TiPd2Sb (P4/mmm), point defect As_Sb, 1 in 8 by r2SCAN+SOC (remark: doubtful: it includes the strain energy of another functional's geometry) => ΔE_sub -0.06 eV
K2PdNiH6 (P-3m1), (11-20) facet, 11.2 Å film by hybrid DFT (HSE06) => calculated Eg 0.00 eV
ordered SnMoS3.5Te0.5 (Cm), point defect Se_S (site 4 of 5), 1 in 28 by r2SCAN-L => density of electronic states g(E) within roughly 0.4 eV on either side of the Fermi level 0.415 states/eV per atom
HfCrFeAl (F-43m), (110) facet, 4.3 Å film by DFT (LDA) => magnetic moment per atom 0.88 μ_B/atom